At the PBE level, Ba2Bi (P63/mmc) shows a net magnetization of 0.0 Bohr magnetons per atom.

At the r2SCAN level, LiPt$_2$Al (No. 225) shows a net magnetization of 0.0 Bohr magnetons per atom.

At the r2SCAN level, Co5Ni26Si12 (P321) (remark: the magnetic order is undecided) shows a net magnetization of 0.2 Bohr magnetons per atom.

According to r²SCAN+rVV10, BeNiF6 (R-3) has a net magnetization of 0.0 Bohr magnetons per atom.

At the optB86b-vdW level, CuPt-ordered Ga$_2$AsP (No. 160) shows a net magnetization of 0.0 Bohr magnetons per atom.

According to PBE, NaCl-type thorium monoarsenide has a net magnetization of 0.0 Bohr magnetons per atom.

According to r²SCAN+rVV10, CsPt$_4$P$_3$ (No. 123) has a net magnetization of 0.0 Bohr magnetons per atom.

At the r2SCAN level, Cs$_3$PdH$_5$ (No. 127) shows a net magnetization of 0.0 Bohr magnetons per atom.

At the HSE06+D3 level, Tl$_3$SbTeS$_2$ (No. 19) shows a net magnetization of 0.0 Bohr magnetons per atom.

At the r2SCAN level, Cu$_2$GaAl$_2$ (No. 164) shows a net magnetization of 0.0 Bohr magnetons per atom.

According to LDA, LaSb$_2$O$_4$Cl (No. 123) has a net magnetization of 0.0 Bohr magnetons per atom.

At the r2SCAN level, NaAc$_4$AsTe$_4$ (No. 166) shows a net magnetization of 0.0 Bohr magnetons per atom.

According to BEEF-vdW, ScV$_2$Al$_{20}$ (No. 227) has a net magnetization of 0.0 Bohr magnetons per atom.

According to r²SCAN+rVV10, Th2RuSnGe2 (Imm2) has a net magnetization of 0.0 Bohr magnetons per atom.

According to r2SCAN, TiP-type HfAs has a net magnetization of 0.0 Bohr magnetons per atom.

At the PBEsol level, Rh$_3$Ga$_4$Ge$_3$ (No. 166) shows a net magnetization of 0.0 Bohr magnetons per atom.